Computed values

Within DFT (PBEsol), AsBi₃Hg₂Sn₂ (C2) is found to have a ΔH_f of 0.09 eV per atom.
Within rSCAN, L12 Co₃Pt is found to have a ΔH_f of -0.10 eV per atom.
Within HSE06 hybrid DFT, Cd₃Mg₃S₄Te₂ (P3m1) is found to have a ΔH_f of -0.98 eV per atom.
ordered CsBa₀.₅Sr₀.₅F₃ (Fm-3m) was studied in DFT (PBEsol), where its ΔH_f equals -3.37 eV per atom.
Al₃CuSc₂ (Cm) was studied in r2SCAN meta-GGA, where its ΔH_f equals -0.48 eV per atom.
Within HSE06 hybrid DFT, CdSe₂Sn (P4/mmm) is found to have a ΔH_f of -0.48 eV per atom.
Within MACE-MPA-0 (machine-learned potential), Ga₂Mg₃O₆ (R3m) is found to have a ΔH_f of -2.39 eV per atom.
HfS (F-43m) was studied in r2SCAN meta-GGA, where its ΔH_f equals -0.92 eV per atom.
Within MS-PBEl, Hf₂NiRh (P4/mmm) is found to have a ΔH_f of -0.65 eV per atom.
Within r2SCAN+SOC, Be₃Se₄Zn (Amm2) (remark: doubtful: it includes the strain energy of another functional's geometry) is found to have a ΔH_f of -0.88 eV per atom.
Br₆GeTlY (P312) was studied in DFT (PBEsol), where its ΔH_f equals -1.36 eV per atom.
In₂Lu₃ScZn₂ (I4mm) was studied in HSE06 hybrid DFT, where its ΔH_f equals -0.44 eV per atom.
BaCa4Te5 (C2/m) was studied in PBEsol+D3, where its ΔH_f equals -1.76 eV per atom.
Within PET-MAD-S 1.6 (machine-learned potential), FTeY (R-3m) is found to have a ΔH_f of -2.88 eV per atom.
ordered ZnS₀.₈Te₀.₂ (I-4) was studied in DFT (PBEsol), where its ΔH_f equals -0.72 eV per atom.
In7Al (P-6m2) was studied in PET-MAD-S 1.6 (machine-learned potential), where its ΔH_f equals 0.09 eV per atom.